Computed values

[WC] RhMg, film with its surfaces parallel to the (110) planes, about 11 Å thick: calculated band gap = 0.0 eV
[PBE+D3(BJ)] InBiSb2Te6 in Cm: average interlayer spacing = 9.921 Å
[LDA] ordered W0.5Mo0.5Si2 in Cmmm, (100) surface plane, 9.0 Å film: work function Φ = 4.8 eV
[PBE] CoCuAl in F-43m: lattice parameter along the a axis = 5.554 Å, crystallographic density D_x = 5.793 g/cm³, nearest-neighbor distance averaged over all atoms = 2.405 Å, shortest interatomic distance = 2.405 Å
[PBE] ordered InAl0.5Ga0.5S3 in R3: volume = 20 Å³ per atom
[optB86b-vdW] Sn5C3 in P-43m, Ga_Sn (4-fold site), 1 in 20 (remark: doubtful): near-Fermi-level density of states (DOS, window half-width ≈ 0.4 eV) = 0.311 states/eV per atom
[r2SCAN+rVV10] HfSnGeSiO8 in Pm (remark: doubtful: it includes the strain energy of another functional's geometry): ΔH_mix relative to SnGe2SiO8 (Pm) and SnHf2SiO8 (Pm) = 19.16 meV atom⁻¹
[rev-vdW-DF2] ZrSeS2 in Pm, 2D sheet, 2 layers: cleavage energy = 0.3 J m⁻²
[PBE+D3(BJ)] tantalum disulfide in R-3m, Se_S (site 1 of 2), 1 in 16: lattice parameter along the a axis = 3.336 Å, lattice parameter c = 35.48 Å, average of the 3 shortest interatomic distances from the doping site = 2.595 Å, ΔV/V (per-atom volumes) = 0.852 %
[PBEsol] Sn3PbS4 in Pm-3m (remark: doubtful: the cell and its end members may not have kept one structure): ΔH_mix relative to PbS (Fm-3m) and SnS (Fm-3m) = 6.366 meV atom⁻¹
[PBEsol] SnSi4C3Ge2 in I-4m2: near-Fermi-level density of states (DOS, window half-width ≈ 0.2 eV) = 0.144 states/eV per atom
[PBEsol] Ni2GeSi in P21/m: near-Fermi-level density of states (DOS, window half-width ≈ 0.2 eV) = 0.265 states/eV per atom